First-principles data

Within SevenNet-0 (machine-learned potential), a VMoMnFeAl(11-20) slab [R3m, #160] (slab thickness = 8.1 Å) is found to have a specific surface energy of 2.21 J/m^2. a BaAg2SiSe2Te2(100) slab [C2, #5] (slab thickness = 3.7 Å) was studied in DFT-r2SCAN, where its specific surface energy equals 0.25 J/m^2. Within HISS, a RbKSe5(010) slab [Cm, #8] (slab thickness = 12.6 Å) (remark: doubtful: it includes the strain energy of another functional's geometry) is found to have a specific surface energy of 0.19 J/m^2. Within DFT-PBEsol, a Sr3As2(010) slab [Immm, #71] (slab thickness = 6.0 Å) is found to have a specific surface energy of 0.42 J/m^2. Within r2SCAN+D3(BJ), the (010) surface of Zr2TiGeO8 [Cmmm] (10.0 Å film) is found to have a specific surface energy of 1.34 J/m^2. a La6GeSe5(010) slab [C2/m, #12] (slab thickness = 19.3 Å) was studied in SOGGA (remark: doubtful: it includes the strain energy of another functional's geometry), where its specific surface energy equals 0.91 J/m^2. The (010) surface of Ta5Rh [Cmmm] (20.3 Å film) was studied in r2SCAN+SOC (remark: doubtful: it includes the strain energy of another functional's geometry), where its specific surface energy equals 3.00 J/m^2. The (010) surface of Ba3Pd2Cu2 [C2/m] (10.9 Å film) was studied in DFT-HSE06 (remark: doubtful: it includes the strain energy of another functional's geometry), where its specific surface energy equals 0.63 J/m^2. The (001) surface of Pd4Te [P-421c] (5.7 Å film) was studied in vdW-DF2 (remark: doubtful: it includes the strain energy of another functional's geometry), where its specific surface energy equals 0.60 J/m^2. Within PET-MAD-S 1.6 (machine-learned potential), a Hf3TaRh2(110) slab [P4/mmm, #123] (slab thickness = 4.6 Å) is found to have a specific surface energy of 1.87 J/m^2. Within r2SCAN+SOC, a Hf2TaNbGe2(100) slab [Immm, #71] (slab thickness = 7.6 Å) (remark: doubtful: it includes the strain energy of another functional's geometry) is found to have a specific surface energy of 2.47 J/m^2. The (11-20) surface of VMoN2 [P-6m2] (5.6 Å film) was studied in r2SCAN+D3(BJ)-ATM, where its specific surface energy equals 3.08 J/m^2. The (100) surface of ScZr2In3 [Cmmm] (4.4 Å film) was studied in DFT-r2SCAN, where its specific surface energy equals 1.26 J/m^2. Within PBEsol+D3, a Cs3NaTe4(100) slab [Immm, #71] (slab thickness = 8.6 Å) (remark: doubtful: it includes the strain energy of another functional's geometry) is found to have a specific surface energy of 0.28 J/m^2. Within DFT-PBEsol, a Ca2MgWN4(110) slab [Pmn2_1, #31] (slab thickness = 9.5 Å) is found to have a specific surface energy of 0.82 J/m^2. The (100) surface of Ni2Ge3O8 [C2/m] (4.7 Å film) was studied in DFT (LDA) (remark: doubtful: it includes the strain energy of another functional's geometry), where its specific surface energy equals 0.69 J/m^2.